| Formula | Symmetry | Theory | Theoretical density [g cm⁻³] | Energy relative to competing phases [meV per atom] | Total density of states (TDOS) at E$_{F}$ [per eV per atom] |
|---|---|---|---|---|---|
| TiVC2 | Pmmn | PBEsol | 5.50 | 32 | 0.42 |